Computed values

| Formula | Space group | System | Theory | Remark | Result |
|---|---|---|---|---|---|
| cubic CsPbBr3 | Pm-3m | +1.5% uniaxial strain along [110] | PET-OMAD-S (machine-learned potential) | - | strain energy Es 0.303 meV atom⁻¹; σ (uniaxial, tension positive) 0.161 GPa |
| In3GaAsSb3 | Cm | -1.5% uniaxial strain along [100] | PET-OMat-S (machine-learned potential) | - | strain energy Es 1.643 meV atom⁻¹; σ (uniaxial, tension positive) -1.044 GPa |
| GaSn | Imm2 | +2% biaxial strain in the (001) plane, other dimensions held | SevenNet-l3i5 (machine-learned potential) | doubtful: it relaxed to a cell whose proportions differ from the given one's by over 8% | strain energy Es 5.286 meV atom⁻¹; average in-plane stress (σxx + σyy)/2 (tensile > 0) 1.699 GPa |
| HfO2 | Pca21 | -1.2% biaxial strain in the (001) plane | DFT (PBE) | - | strain energy Es 4.868 meV atom⁻¹; average in-plane stress (σxx + σyy)/2 (tensile > 0) -5.533 GPa |
| cubic InN | - | +1.5% uniaxial strain along [110] | PET-OMat-S (machine-learned potential) | - | strain energy Es 1.783 meV atom⁻¹; σ (uniaxial, tension positive) 2.299 GPa |
| SnSi3O8 | Immm | +3% biaxial strain in the (010) plane, other dimensions held | DFT (PBE) | - | strain energy Es 30.39 meV atom⁻¹; average in-plane stress (σxx + σyy)/2 (tensile > 0) 16.48 GPa |
| elpasolite Cs2LiLaCl6 | Fm-3m | +1.5% shear strain between [001] and [110] | r2SCAN meta-GGA | - | strain energy Es 0.246 meV atom⁻¹; shear component of the stress tensor 0.170 GPa |
| C | - | sheet, +0.5% uniaxial strain in its plane, at right angles to a shortest lattice vector | GFN1-xTB (tight binding) | doubtful: the k-mesh, or the interpolation on it, may be too coarse | strain energy Es 0.526 meV atom⁻¹; uniaxial stress (tension positive) 1.508 N/m |
| orthorhombic NaTaO3 | Pnma | +2% uniaxial strain along [001], other dimensions held | PET-OMat-S (machine-learned potential) | - | strain energy Es 3.343 meV atom⁻¹; σ (uniaxial, tension positive) 4.571 GPa |
| CuInSe2 | P3m1 | +2% biaxial strain in the (0001) plane | vdW-DF-cx | - | strain energy Es 6.403 meV atom⁻¹; average in-plane stress (σxx + σyy)/2 (tensile > 0) 2.011 GPa |
| Ti2Sn3O10 | Cmmm | +1.5% shear strain between [001] and [010] | rigid-ion Morse (force field) | - | strain energy Es 0.902 meV atom⁻¹; shear component of the stress tensor 1.701 GPa |
| BaCaTi2O6 | Amm2 | -1% biaxial strain in the (001) plane | PET-OMAD-S (machine-learned potential) | - | strain energy Es 2.634 meV atom⁻¹; average in-plane stress (σxx + σyy)/2 (tensile > 0) -3.551 GPa |
| pseudobrookite MgTi2O5 | - | -1% biaxial strain in the (100) plane | r2SCAN meta-GGA | - | strain energy Es 2.170 meV atom⁻¹; average in-plane stress (σxx + σyy)/2 (tensile > 0) -2.788 GPa |
| BaSr2Sn3O6 | C2 | -2.4% biaxial strain in the (001) plane | PET-OMat-S (machine-learned potential) | - | strain energy Es 4.774 meV atom⁻¹; average in-plane stress (σxx + σyy)/2 (tensile > 0) -1.721 GPa |
| 2H-MoTe2 | P63/mmc | -2% uniaxial strain along [11-20] | rev-vdW-DF2 | - | strain energy Es 4.021 meV atom⁻¹; σ (uniaxial, tension positive) -2.544 GPa |
| VSeTe | - | isolated sheet, +2% uniaxial strain along a shortest lattice vector | PET-OMat-S+D3(BJ) (machine-learned potential) | - | strain energy Es 2.109 meV atom⁻¹; uniaxial stress (tension positive) 0.997 N/m |